Computed values

With r²SCAN+D4, we obtain for Na2SrGeS4 (space group R3c) a formation energy of -1.4 eV/atom. Calculations on scandium fluoride (space group Pm-3m) (geometry: r2SCAN) with r²SCAN with independent particles and G0W0's gap, at 589 nm yield a refractive index of 1.37 and a birefringence of 0.000. Experimentally, it has a refractive index of 1.401 (at 589 nm, only one index listed).